Computed values

At the RPBE level, cubic SrZrO3 (Pm-3m) (P = 5 GPa) shows a lowest Γ-point phonon frequency excluding acoustic modes (imaginary reported as negative) of -45.66 cm⁻¹.
According to MACE-MPA-0 (machine-learned potential), Ba2HfSi2O8 (P4bm) has a lowest Γ-point phonon frequency excluding acoustic modes (imaginary reported as negative) of 29.67 cm⁻¹.
According to SevenNet-l3i5 (machine-learned potential), Pb2ZrSnO6 (P4mm) has a lowest Γ-point phonon frequency excluding acoustic modes (imaginary reported as negative) of -73.43 cm⁻¹.
According to PBEsol, TiO2 (P3_221) (lattice fixed to that of GeO2) has a lowest Γ-point phonon frequency excluding acoustic modes (imaginary reported as negative) of 112.1 cm⁻¹, an orientationally averaged electronic relative permittivity εr,∞ of 4.480, a static refractive index n(0) averaged over directions of 2.117 and a birefringence Δn (ne − no) of 0.098. In the lab, unstrained TiO2 (anatase, I41/amd) shows a refractive index of 2.52 (powder, pigment). In the lab, unstrained TiO2 (rutile, P42/mnm) shows an electronic permittivity of 7.37 (weighted mean over directions) and a size of the birefringence of 0.279 (single crystal, at 650 nm).